{"formula": "SrLaIr", "sg": "P21/m", "xc": "r²SCAN", "density of states within about 0.4 eV of the Fermi level [states/eV per atom]": 0.545}
{"formula": "orthorhombic CdZnGeO4", "sg": "Imma, orthorhombic", "case": "mercury-on-zinc substitution, 1 in every 4 substituted", "xc": "LDA", "calculated gap between filled and empty levels [eV]": 0.101}
{"formula": "NbWCr2", "sg": "P4/mmm", "case": "Hf substituting for W, 1 in 8", "xc": "r2SCAN+SOC", "density of states within about 0.4 eV of the Fermi level [states/eV per atom]": 0.701}
{"formula": "monoclinic Fe3Co2Pt4", "sg": "C2/m, monoclinic", "case": "(1 0 0) facet, 7.9 Å thin film", "xc": "PET-OMat-S (machine-learned potential)", "surface energy [J/m²]": 2.15}
{"formula": "orthorhombic ScZnSn", "sg": "Pnma, orthorhombic", "case": "(0 1 0) facet, 6.4 Å thin film", "xc": "HSE06", "remark": "doubtful: it includes the strain energy of another functional's geometry", "surface energy [J/m²]": 1.00}
{"formula": "orthorhombic BeSiP2", "sg": "Pmn21, orthorhombic", "xc": "r²SCAN", "hole mass (harmonic mean over directions) [m_e]": 0.470, "shear modulus (Hill average) [GPa]": 73.29, "Young's modulus (Hill average) [GPa]": 175.3, "Poisson's ratio (Hill average)": 0.196, "longitudinal speed of sound in a polycrystal [km/s]": 8.879, "transverse speed of sound in a polycrystal [km/s]": 5.461}
{"formula": "trigonal Ni2AuInSb", "sg": "P3m1, trigonal", "case": "neutral vacancy on the antimony sublattice, 45-atom simulation cell, with respect to the elemental phases", "xc": "PBEsol", "defect formation energy [eV]": 2.35}
{"formula": "Ca2CoCuO4", "sg": "Cmmm", "xc": "r2SCAN+rVV10", "remark": "doubtful", "volume [Å³ per atom]": 11.8}